Compound & Case & Functional & Remark & Net Ru growth per cycle (100 °C) [atoms/nm²] \\
\hline
two-step ruthenium thermal ALD on a Ru(0001) substrate with a RuF5–AlH3(N(CH3)3) pulse sequence & doses: 10 Pa for 2 s then 100 Pa for 10 s, with 5 s purges & a mean-field microkinetic model on RPBE//rev-vdW-DF2 (worse than guessing on published processes) & this model missed its lab check; some by-products' volatility is assumed; no growth of Ru, with solid AlF3 favoured; that may be false, as this functional puts deposition too far uphill; the co-reactant alone keeps depositing its own metal & 0.00 \\